Computed values

Formula & System & Theory & Remark & Work function of the uncoated surface [eV] \\
\hline
clean Mo(110) & ordered monolayer of the phosphonic acid C6H7O3P (R-PO(OH)2 → RPO3H* + ½ H2, R = phenyl), grafting density 4.09 molecules/nm², 2 per simulation cell & optB88-vdW on rev-vdW-DF2 geometries & not checked against measurements; noisy by about 0.05 eV & 4.85 \\